Calculated properties

With PBE0-D3(BJ) on r²SCAN+rVV10 geometries, we obtain for the reaction Si-C + HBr → Si-Br + H-C of one molecule with one Si-C bond in hydrogen-free a-SiOC containing 9 at.% carbon (Si42C10O64 cell) (attack at Si with 3 O and 1 C nearest neighbors, breaking a typical 1.89 Å bond to C, which has 4 Si neighbors and bond angles of 107°, 114° and 117° with that bond) (remark: the glass is a bond-switching model; the molecule splits at another bond first) a calculated cell bandgap at the Γ point after the reaction of 6.36 eV. Calculations on the reaction Sn-O + NH3 → Sn-NH2 + H-O of one molecule with one Sn-O bond in amorphous ZnSnO3 (at one 2.06 Å bond picked as typical, with the attacked Sn bonded to 6 O, and the leaving O to 2 Zn and 2 Sn at angles of 91°, 98° and 104° to the bond) with r²SCAN+rVV10 (remark: a learned potential made the glass; the attacked bond doesn't fully break) yield a calculated transition-state band gap at Γ of 1.27 eV and a calculated cell bandgap at the Γ point after the reaction of 1.33 eV. Calculations on the reaction Si-CH3 + H2S → Si-SH + CH4 of one molecule with one Si-CH3 bond in amorphous hydrogenated silicon carbide (a-SiC:H) containing 42 at.% hydrogen (Si40C44H60 model) (bond length 1.89 Å, site chosen for a low product, attacked atom Si (4 C), leaving atom C (3 H, 1 Si, at 104°, 109° and 122° to the bond)) with PBE0-D3(BJ) on r²SCAN+rVV10 geometries (remark: the glass is a bond-switching model) yield a calculated band gap Eg at Γ of the pristine host (no molecule present) of 4.32 eV, a calculated band gap Eg of the simulation cell (Γ point, pre-reactive complex) of 4.34 eV and a calculated cell bandgap at the Γ point after the reaction of 4.33 eV. With PBE0-D3(BJ) on r²SCAN+rVV10 geometries, we obtain for the reaction La-O + H2S → La-SH + H-O of one molecule with one La-O bond in La2Si2O7 (amorphous) (one site selected for a low-lying transition state and product, d(La–O) = 2.64 Å, ∠La–O–La = 95° and 138° involving this bond, attacked La with 9 O neighbors, leaving O with 3 La) (remark: a learned potential made the glass; the attacked bond doesn't fully break) a calculated transition-state band gap at Γ of 6.73 eV and a calculated cell bandgap at the Γ point after the reaction of 5.94 eV. With r²SCAN+rVV10, we obtain for the reaction Ga-O + H2O → Ga-OH + H-O of one molecule with one Ga-O bond in amorphous InGaZnO4 (at one 1.84 Å bond picked for a low transition state and for a low product, with the attacked Ga bonded to 4 O, and the leaving O to 2 Ga and 1 Zn at angles of 111° and 123° to the bond) (remark: a learned potential made the glass; the molecule splits at another bond first; the attacked bond doesn't fully break) a calculated cell bandgap at the Γ point after the reaction of 1.42 eV. With PBE0-D3(BJ) on r²SCAN+rVV10 geometries, we obtain for the reaction Si-Si + HBr → Si-Br + H-Si of one molecule with one Si-Si bond in H12Si108 model of a-Si:H with 10% H (one typical site, d(Si–Si) = 2.35 Å, attacked Si bound to 4 Si, leaving Si to 4 Si, ∠(attacked–leaving–neighbor) = 98°, 100°, 102°) (remark: a learned potential made the glass) a calculated band gap Eg at Γ of the pristine host (no molecule present) of 2.23 eV. With PBE0-D3(BJ) on r²SCAN+rVV10 geometries, we obtain for the reaction Ta-N + H2S → Ta-SH + H-N of one molecule with one Ta-N bond in Ta3N5 (amorphous) (attack on the Ta of an TaN6 unit at one 2.06 Å bond chosen for a low saddle point, leaving N shared by 3 Ta at 100° and 144° to that bond) (remark: a learned potential made the glass; the molecule falls apart with no barrier; the search may have missed a lower form) a calculated cell bandgap at the Γ point after the reaction of 2.63 eV. With r²SCAN+rVV10, we obtain for the reaction P=O + H2 → P(H)-OH of one molecule with one P=O bond in BPSG with an atomic ratio B:P:Si = 3:2:14 (modeled as Si28B6P4O75) (at one 1.46 Å bond picked as typical, with the attacked P bonded to 4 O, and the double bond's O to 1 P) (remark: the glass is a bond-switching model) a calculated band gap Eg at Γ of the pristine host (no molecule present) of 5.71 eV, a calculated band gap Eg of the simulation cell (Γ point, pre-reactive complex) of 5.75 eV, a calculated transition-state band gap at Γ of 4.55 eV and a calculated cell bandgap at the Γ point after the reaction of 5.80 eV. Calculations on the reaction W-O + NH3 → W-NH2 + H-O of one molecule with one W-O bond in amorphous WO3 (at one 1.7 Å bond picked as typical, with the attacked W bonded to 5 O, and the leaving O to 1 W) with PBE0-D3(BJ) on r²SCAN+rVV10 geometries (remark: a learned potential made the glass; its cells are open ones, with large voids; the attacked bond doesn't fully break) yield a calculated transition-state band gap at Γ of 3.45 eV and a calculated cell bandgap at the Γ point after the reaction of 4.13 eV. With PBE0-D3(BJ) on r²SCAN+rVV10 geometries, we obtain for the reaction Ge-O + CH3OH → Ge-OCH3 + H-O of one molecule with one Ge-O bond in amorphous GeO2 (at one 1.76 Å bond picked as typical, with the attacked Ge bonded to 4 O, and the leaving O to 2 Ge at an angle of 116° to the bond) (remark: a learned potential made the glass; the highest of 2 saddles; a higher saddle may lie on the way) a calculated transition-state band gap at Γ of 5.79 eV. Calculations on the reaction Si-O + HCl → Si-Cl + H-O of one molecule with one Si-O bond in densified amorphous SiO2 (at one 1.65 Å bond picked for a low product, with the attacked Si bonded to 4 O, and the leaving O to 2 Si at an angle of 123° to the bond) with r²SCAN+rVV10 (remark: the glass is a bond-switching model) yield a calculated band gap Eg at Γ of the pristine host (no molecule present) of 6.28 eV, a calculated band gap Eg of the simulation cell (Γ point, pre-reactive complex) of 5.72 eV, a calculated transition-state band gap at Γ of 5.97 eV and a calculated cell bandgap at the Γ point after the reaction of 6.10 eV. With PBE0-D3(BJ) on r²SCAN+rVV10 geometries, we obtain for the reaction Hf-O + H2S → Hf-SH + H-O of one molecule with one Hf-O bond in HfO2 (amorphous) (single typical site: bond length 2.48 Å, Hf under attack with 7 O neighbors, departing O with 3 Hf neighbors and angles to the bond of 96° and 138°) (remark: a learned potential made the glass) a calculated band gap Eg at Γ of the pristine host (no molecule present) of 6.11 eV. With PBE0-D3(BJ) on r²SCAN+rVV10 geometries, we obtain for the reaction Se-Se + H2 → Se-H + H-Se of one molecule with one Se-Se bond in GeSe2 (amorphous) (at one 2.41 Å bond picked for a low transition state, with the attacked Se bonded to 1 Ge and 1 Se, and the leaving Se to 1 Se and 1 Ge at an angle of 96° to the bond) (remark: a learned potential made the glass) a calculated band gap Eg at Γ of the pristine host (no molecule present) of 2.39 eV, a calculated band gap Eg of the simulation cell (Γ point, pre-reactive complex) of 2.39 eV, a calculated transition-state band gap at Γ of 1.94 eV and a calculated cell bandgap at the Γ point after the reaction of 2.54 eV. Calculations on the reaction Ta-O + HCl → Ta-Cl + H-O of one molecule with one Ta-O bond in Ta2O5 (amorphous) (one site chosen for a low-lying TS, d(Ta–O) = 1.89 Å, ∠Ta–O–Ta = 160°, 5 O on the attacked Ta, 2 Ta on the leaving O) with PBE0-D3(BJ) on r²SCAN+rVV10 geometries (remark: a learned potential made the glass; the attacked bond doesn't fully break; a higher saddle may lie on the way) yield a calculated transition-state band gap at Γ of 5.24 eV. Calculations on the reaction Si-CH3 + H2S → Si-SH + CH4 of one molecule with one Si-CH3 bond in organosilica glass (SiCOH) with Si:CH3 = 3:1 (model composition Si30C10O55H30) (representative scissile bond of 1.84 Å, attacked Si center bearing 3 O and 1 C, departing C bearing 3 H and 1 Si, angled 107°, 113° and 114° from that bond) with PBE0-D3(BJ) on r²SCAN+rVV10 geometries (remark: the glass is a bond-switching model) yield a calculated band gap Eg at Γ of the pristine host (no molecule present) of 8.08 eV, a calculated band gap Eg of the simulation cell (Γ point, pre-reactive complex) of 6.43 eV, a calculated transition-state band gap at Γ of 6.08 eV and a calculated cell bandgap at the Γ point after the reaction of 6.75 eV. With PBE0-D3(BJ) on r²SCAN+rVV10 geometries, we obtain for the reaction Si-O + NH3 → Si-NH2 + H-O of one molecule with one Si-O bond in Zn2SiO4 (amorphous) (one typical bond, r(Si–O) = 1.64 Å, CN(attacked Si) = 4 O, CN(leaving O) = 1 Si + 2 Zn, θ at O = 121°, 125° relative to the bond) (remark: a learned potential made the glass; the highest of 2 saddles; a higher saddle may lie on the way) a calculated transition-state band gap at Γ of 5.05 eV. Calculations on the reaction Si-O + CH3OH → Si-OCH3 + H-O of one molecule with one Si-O bond in HfSiO4 (amorphous) (Si–O scission at a site chosen as representative, 1.63 Å bond, target Si bound to 4 O, leaving-group O shared by 1 Si and 1 Hf with a bridging angle of 137°) with PBE0-D3(BJ) on r²SCAN+rVV10 geometries (remark: a learned potential made the glass) yield a calculated band gap Eg at Γ of the pristine host (no molecule present) of 6.71 eV and a calculated band gap Eg of the simulation cell (Γ point, pre-reactive complex) of 6.70 eV. With PBE0-D3(BJ) on r²SCAN+rVV10 geometries, we obtain for the reaction Mg-O + HCl → Mg-Cl + H-O of one molecule with one Mg-O bond in amorphous MgSiO3 (at one 1.92 Å bond picked as typical, with the attacked Mg bonded to 6 O, and the leaving O to 1 Si and 2 Mg at angles of 127° and 128° to the bond) (remark: a learned potential made the glass) a calculated band gap Eg at Γ of the pristine host (no molecule present) of 6.43 eV. Calculations on the reaction Si-O + H2 → Si-H + H-O of one molecule with one Si-O bond in amorphous Al2SiO5 (at one 1.57 Å bond picked for a low transition state, with the attacked Si bonded to 4 O, and the leaving O to 1 Si and 1 Al at an angle of 121° to the bond) with PBE0-D3(BJ) on r²SCAN+rVV10 geometries (remark: a learned potential made the glass; the attacked bond doesn't fully break) yield a calculated transition-state band gap at Γ of 5.75 eV and a calculated cell bandgap at the Γ point after the reaction of 6.54 eV. With PBE0-D3(BJ) on r²SCAN+rVV10 geometries, we obtain for the reaction As-As + H2 → As-H + H-As of one molecule with one As-As bond in As2Se3 (amorphous) (at one 2.54 Å bond picked for a low product, with the attacked As bonded to 2 Se and 1 As, and the leaving As to 2 Se and 1 As at angles of 84° and 114° to the bond) (remark: a learned potential made the glass; a higher saddle may lie on the way) a calculated transition-state band gap at Γ of 1.64 eV. Calculations on the reaction Si-O + H2S → Si-SH + H-O of one molecule with one Si-O bond in amorphous Si2N2O (at one 1.63 Å bond picked for a low transition state and for a low product, with the attacked Si bonded to 3 O and 1 N, and the leaving O to 2 Si at an angle of 120° to the bond) with PBE0-D3(BJ) on r²SCAN+rVV10 geometries (remark: a learned potential made the glass; the attacked bond doesn't fully break) yield a calculated transition-state band gap at Γ of 5.97 eV and a calculated cell bandgap at the Γ point after the reaction of 5.89 eV. With PBE0-D3(BJ) on r²SCAN+rVV10 geometries, we obtain for the reaction Si-O + HBr → Si-Br + H-O of one molecule with one Si-O bond in Si40O40N18C10H14 model of amorphous SiOCN with 11 at.% hydrogen (attack on Si bonded to 2 O and 2 C, cleaving one typical 1.64 Å bond to O that bridges 2 Si at 120°) (remark: the glass is a bond-switching model) a calculated band gap Eg at Γ of the pristine host (no molecule present) of 6.04 eV, a calculated band gap Eg of the simulation cell (Γ point, pre-reactive complex) of 5.99 eV and a calculated cell bandgap at the Γ point after the reaction of 6.22 eV. With r²SCAN+rVV10, we obtain for the reaction Si-O + H2 → Si-H + H-O of one molecule with one Si-O bond in Hf2Si2O5N2 (amorphous) (representative site, bond length 1.66 Å, first shell of attacked Si: 2 O + 2 N, first shell of leaving O: 1 Si + 2 Hf at 92° and 97° to the bond) (remark: a learned potential made the glass; the highest of 2 saddles) a calculated transition-state band gap at Γ of 3.25 eV. Calculations on the reaction Ge-S + NH3 → Ge-NH2 + H-S of one molecule with one Ge-S bond in GeS2 (amorphous) (one site chosen for a low-lying TS, d(Ge–S) = 2.14 Å, ∠Ge–S–Ge = 100°, 3 S on the attacked Ge, 2 Ge on the leaving S) with r²SCAN+rVV10 (remark: a learned potential made the glass) yield a calculated band gap Eg at Γ of the pristine host (no molecule present) of 1.50 eV and a calculated band gap Eg of the simulation cell (Γ point, pre-reactive complex) of 1.92 eV.